DFT results

Task: estimate the one-shot HSE06 on r2SCAN+rVV10 orbitals and geometries result for a free-standing (111) film of 6 cation layers cut from polar orthorhombic (Pca21) ZrO2 (polar axis c, with 1 × (OH⁻ added on the positive face and H⁺ added on the negative face), doped with 1 Si for Zr per 46 Å² cell, dopants in the outermost cation layer at the polarization's positive face) (remark: not checked against measurements).
Answer: ΔE_sol (reactant α-cristobalite, product m-ZrO2) 0.773 eV per Si

Q: What does r2SCAN on r2SCAN+rVV10 geometries give for a free-standing (-111) film of 6 cation layers cut from monoclinic (P21/c) HfO2 (with 2 H2O taken up on each face, doped with 1 Si for Hf per 44 Å² cell, dopants in the outermost cation layer) (remark: not checked against measurements; includes a lasting rearrangement of the host)?
A: The ΔE_sol (reactant α-cristobalite, product m-HfO2) is 0.932 eV per Si.